Computed values

Compound & Theory & Remark & Distance to the nearest Ti atom (at its lowest site) [Å] & Height above the clean surface's outermost atom (at its lowest site) [Å] & Magnitude of its Hirshfeld spin moment (at its lowest site) [μB] \\
\hline
a single Ta adatom on Ti(0001) under 1.5% of biaxial compression & PBEsol & the program warned about an electronic state; functionals disagree on its spin & 2.37 & 1.74 & 0.38 \\